DFT results

compound & case & theory & remark & average length of the stretching bonds [Å] & Cartesian force constant of the bonded pair projected onto the bond axis [eV/Å²] \\
\hline
α-cristobalite SiO2(101) with a single-silanol density of 4.9 nm⁻² & band of the symmetric C-H stretch of CH3 bonded to Si (2 modes per cell) at the reacting site after the step O-H* + SiMe3(NEt2) → O-SiMe2(NEt2)* + CH4, 1.6 nm² surface cell & r2SCAN+rVV10 & the product may have lower forms & 1.094 & 30.1 \\